Simulation summary

formation of Ru(SiH2Cl)Cl(CO)4 from Ru(CO)4 and SiH2Cl2 by gas-phase oxidative addition / transition-state theory with Eckart tunneling on r2SCAN-D4//ωB97X-D3(BJ) (remark: the same calculation in ωB97M-V missed its lab check on rates; overstated, as the saddle lies below the reactants; may be far slower at low pressure) / log10 of the high-pressure-limit rate constant (cm³ molecule⁻¹ s⁻¹) at 100 °C: -15.7 / log10 of the high-pressure-limit rate constant (cm³ molecule⁻¹ s⁻¹) at 200 °C: -15.6 / log10 of the high-pressure-limit rate constant (cm³ molecule⁻¹ s⁻¹) at 300 °C: -15.5 / log10 of the high-pressure-limit rate constant (cm³ molecule⁻¹ s⁻¹) at 400 °C: -15.5
the gas-phase protolysis Ru(CH3)Cp(CO)2 + N2H4 → Ru(NH2NH)Cp(CO)2 + CH4 / transition-state theory with Eckart tunneling on ωB97M-V//ωB97X-D3(BJ) (remark: this method missed its lab check on rates) / log10 of the high-pressure-limit rate constant (cm³ molecule⁻¹ s⁻¹) at 100 °C: -39.7 / log10 of the high-pressure-limit rate constant (cm³ molecule⁻¹ s⁻¹) at 200 °C: -34.6 / log10 of the high-pressure-limit rate constant (cm³ molecule⁻¹ s⁻¹) at 300 °C: -31.2 / log10 of the high-pressure-limit rate constant (cm³ molecule⁻¹ s⁻¹) at 400 °C: -28.7
gas-phase insertion pathway from SiH2Cl2 + SiF2 to SiHCl2SiHF2 / transition-state theory with Eckart tunneling on r2SCAN-D4//ωB97X-D3(BJ) (remark: the same calculation in ωB97M-V missed its lab check on rates; may be far slower at low pressure) / log10 of the high-pressure-limit rate constant (cm³ molecule⁻¹ s⁻¹) at 100 °C: -25.7 / log10 of the high-pressure-limit rate constant (cm³ molecule⁻¹ s⁻¹) at 200 °C: -23.3 / log10 of the high-pressure-limit rate constant (cm³ molecule⁻¹ s⁻¹) at 300 °C: -21.7 / log10 of the high-pressure-limit rate constant (cm³ molecule⁻¹ s⁻¹) at 400 °C: -20.5
the gas-phase ligand exchange MoF6 + AlCl3 → MoClF5 + AlCl2F / transition-state theory with Eckart tunneling on r2SCAN-D4//ωB97X-D3(BJ) (ωB97X-V for some structures) (remark: not checked against measurements; overstated, as the saddle lies below the reactants) / log10 of the high-pressure-limit rate constant (cm³ molecule⁻¹ s⁻¹) at 100 °C: -13.9 / log10 of the high-pressure-limit rate constant (cm³ molecule⁻¹ s⁻¹) at 200 °C: -14.0 / log10 of the high-pressure-limit rate constant (cm³ molecule⁻¹ s⁻¹) at 300 °C: -14.0 / log10 of the high-pressure-limit rate constant (cm³ molecule⁻¹ s⁻¹) at 400 °C: -14.0
gas-phase reaction Ru(chd)(CO)2 + B(OH)(OSiH3)2 → RuH(OB(OSiH3)2)(chd)(CO)2, second reactant: a molecular model of boron's hydroxyl; surface modeled: silica; chd: 1,3-cyclohexadiene / transition-state theory with Eckart tunneling on r2SCAN-D4//ωB97X-D3(BJ) (remark: not checked against measurements) / log10 of the high-pressure-limit rate constant (cm³ molecule⁻¹ s⁻¹) at 100 °C: -25.2 / log10 of the high-pressure-limit rate constant (cm³ molecule⁻¹ s⁻¹) at 200 °C: -23.4 / log10 of the high-pressure-limit rate constant (cm³ molecule⁻¹ s⁻¹) at 300 °C: -22.2 / log10 of the high-pressure-limit rate constant (cm³ molecule⁻¹ s⁻¹) at 400 °C: -21.3
gas-phase reaction CH3CH2SH + SiCl(OSiH3)3 → HCl + Si(OSiH3)3(SCH2CH3), second reactant: a molecular model of a chloride; surface modeled: silica / transition-state theory with Eckart tunneling on PW6B95-D3(BJ)//ωB97X-D3(BJ) (remark: not checked against measurements) / log10 of the high-pressure-limit rate constant (cm³ molecule⁻¹ s⁻¹) at 100 °C: -31.3 / log10 of the high-pressure-limit rate constant (cm³ molecule⁻¹ s⁻¹) at 200 °C: -28.3 / log10 of the high-pressure-limit rate constant (cm³ molecule⁻¹ s⁻¹) at 300 °C: -26.3 / log10 of the high-pressure-limit rate constant (cm³ molecule⁻¹ s⁻¹) at 400 °C: -24.8
vapor-phase ligand metathesis of Si(CH3)4 with AlH3 giving SiH(CH3)3 and AlH2(CH3) / transition-state theory with Eckart tunneling on CCSD(T)//ωB97X-D3(BJ) (remark: not checked against measurements) / log10 of the high-pressure-limit rate constant (cm³ molecule⁻¹ s⁻¹) at 100 °C: -27.1 / log10 of the high-pressure-limit rate constant (cm³ molecule⁻¹ s⁻¹) at 200 °C: -24.3 / log10 of the high-pressure-limit rate constant (cm³ molecule⁻¹ s⁻¹) at 300 °C: -22.4 / log10 of the high-pressure-limit rate constant (cm³ molecule⁻¹ s⁻¹) at 400 °C: -21.0
gas-phase reaction C6H5NH2 + cyclo[OSiH2OSiH2] → C6H5NHSiH2OSiH2OH, second reactant: a molecular model of a siloxane ring of two Si; surface modeled: silica / transition-state theory with Eckart tunneling on PBE0-D3(BJ)//ωB97X-D3(BJ) (remark: not checked against measurements) / log10 of the high-pressure-limit rate constant (cm³ molecule⁻¹ s⁻¹) at 100 °C: -20.6 / log10 of the high-pressure-limit rate constant (cm³ molecule⁻¹ s⁻¹) at 200 °C: -19.4 / log10 of the high-pressure-limit rate constant (cm³ molecule⁻¹ s⁻¹) at 300 °C: -18.7 / log10 of the high-pressure-limit rate constant (cm³ molecule⁻¹ s⁻¹) at 400 °C: -18.1
gas-phase silylation Cu(iPr-amd) + SiH4 → Cu(SiH3) + HiPr-amd, HiPr-amd: N,N'-diisopropylacetamidine, iPr-amd: N,N'-diisopropylacetamidinate / transition-state theory with Eckart tunneling on ωB97M-V//ωB97X-D3(BJ) (remark: not checked against measurements; the pair may be trapped as a complex) / log10 of the high-pressure-limit rate constant (cm³ molecule⁻¹ s⁻¹) at 100 °C: -14.2 / log10 of the high-pressure-limit rate constant (cm³ molecule⁻¹ s⁻¹) at 200 °C: -14.1 / log10 of the high-pressure-limit rate constant (cm³ molecule⁻¹ s⁻¹) at 300 °C: -14.0 / log10 of the high-pressure-limit rate constant (cm³ molecule⁻¹ s⁻¹) at 400 °C: -13.8
abstraction RhCl(CO)2(g) + SiCl3(g) → Rh(CO)2(g) + SiCl4(g) / transition-state theory with Eckart tunneling on PW6B95-D3(BJ)//ωB97X-D3(BJ) (remark: not checked against measurements; in ωB97M-V at 300 °C it's limited by collisions, so only an upper bound; part of the path wasn't followed, so the barrier may be higher; overstated, as the saddle lies below the reactants) / log10 of the high-pressure-limit rate constant (cm³ molecule⁻¹ s⁻¹) at 100 °C: -9.6 / log10 of the high-pressure-limit rate constant (cm³ molecule⁻¹ s⁻¹) at 200 °C: -9.6 / log10 of the high-pressure-limit rate constant (cm³ molecule⁻¹ s⁻¹) at 300 °C: -9.5 / log10 of the high-pressure-limit rate constant (cm³ molecule⁻¹ s⁻¹) at 400 °C: -9.5
gas-phase conversion of Ga(C2H5)3 to Ga(C2H5)2(CH3O) via protonolysis by CH3OH with release of C2H6 / transition-state theory with Eckart tunneling on r2SCAN-D4//ωB97X-D3(BJ) (remark: the same calculation in ωB97M-V missed its lab check on rates) / log10 of the high-pressure-limit rate constant (cm³ molecule⁻¹ s⁻¹) at 100 °C: -16.4 / log10 of the high-pressure-limit rate constant (cm³ molecule⁻¹ s⁻¹) at 200 °C: -16.1 / log10 of the high-pressure-limit rate constant (cm³ molecule⁻¹ s⁻¹) at 300 °C: -15.8 / log10 of the high-pressure-limit rate constant (cm³ molecule⁻¹ s⁻¹) at 400 °C: -15.5
O-transfer channel of the gas-phase MoCl4 + N2O reaction leading to MoOCl4 + N2 / transition-state theory with Eckart tunneling on PBE0-D3(BJ)//ωB97X-D3(BJ) (remark: the same calculation in ωB97M-V missed its lab check on rates; spin-contaminated; needs a change of spin, so may be far slower) / log10 of the singlet-channel high-pressure limiting rate coefficient in cm³ molecule⁻¹ s⁻¹ at 100 °C: -32.5 / log10 of the singlet-channel high-pressure limiting rate coefficient in cm³ molecule⁻¹ s⁻¹ at 200 °C: -28.5 / log10 of the singlet-channel high-pressure limiting rate coefficient in cm³ molecule⁻¹ s⁻¹ at 300 °C: -25.9 / log10 of the singlet-channel high-pressure limiting rate coefficient in cm³ molecule⁻¹ s⁻¹ at 400 °C: -23.9
gas-phase ligand exchange MoHCp(CO)3 + AlH3 → MoH2(CO)3 + AlH2Cp / transition-state theory with Eckart tunneling on PBE0-D3(BJ)//ωB97X-D3(BJ) (remark: not checked against measurements; in ωB97M-V at 300 °C it's limited by the products' separation, so only an upper bound; a species has a lower, rearranged form) / log10 of the high-pressure-limit rate constant (cm³ molecule⁻¹ s⁻¹) at 100 °C: -39.6 / log10 of the high-pressure-limit rate constant (cm³ molecule⁻¹ s⁻¹) at 200 °C: -32.7 / log10 of the high-pressure-limit rate constant (cm³ molecule⁻¹ s⁻¹) at 300 °C: -28.1 / log10 of the high-pressure-limit rate constant (cm³ molecule⁻¹ s⁻¹) at 400 °C: -24.9
the gas-phase protolysis MoO2I2 + CH3OH → MoO2(CH3O)I + HI / transition-state theory with Eckart tunneling on PBE0-D3(BJ)//ωB97X-D3(BJ) (remark: the same calculation in ωB97M-V missed its lab check on rates) / log10 of the high-pressure-limit rate constant (cm³ molecule⁻¹ s⁻¹) at 100 °C: -19.8 / log10 of the high-pressure-limit rate constant (cm³ molecule⁻¹ s⁻¹) at 200 °C: -18.6 / log10 of the high-pressure-limit rate constant (cm³ molecule⁻¹ s⁻¹) at 300 °C: -17.8 / log10 of the high-pressure-limit rate constant (cm³ molecule⁻¹ s⁻¹) at 400 °C: -17.2
addition channel of the gas-phase OsO4 + HCl reaction leading to OsO3(OH)Cl / transition-state theory with Eckart tunneling on CCSD(T)//ωB97X-D3(BJ) (remark: not checked against measurements; may be far slower at low pressure; its basis overbinds saddles with such heavy atoms, so the barrier is probably too low) / log10 of the high-pressure-limit rate constant (cm³ molecule⁻¹ s⁻¹) at 100 °C: -25.4 / log10 of the high-pressure-limit rate constant (cm³ molecule⁻¹ s⁻¹) at 200 °C: -22.7 / log10 of the high-pressure-limit rate constant (cm³ molecule⁻¹ s⁻¹) at 300 °C: -20.9 / log10 of the high-pressure-limit rate constant (cm³ molecule⁻¹ s⁻¹) at 400 °C: -19.6
vapor-phase ligand metathesis of WOCl4 with AlH(CH3)2 giving WH(O)Cl3 and Al(CH3)2Cl / transition-state theory with Eckart tunneling on PBE0-D3(BJ)//ωB97X-D3(BJ) (remark: not checked against measurements; in ωB97M-V at 300 °C it's limited by collisions, so only an upper bound; one step's saddle wasn't found in DFT; overstated, as the saddle lies below the reactants) / log10 of the high-pressure-limit rate constant (cm³ molecule⁻¹ s⁻¹) at 100 °C: -9.5 / log10 of the high-pressure-limit rate constant (cm³ molecule⁻¹ s⁻¹) at 200 °C: -9.5 / log10 of the high-pressure-limit rate constant (cm³ molecule⁻¹ s⁻¹) at 300 °C: -9.4 / log10 of the high-pressure-limit rate constant (cm³ molecule⁻¹ s⁻¹) at 400 °C: -9.4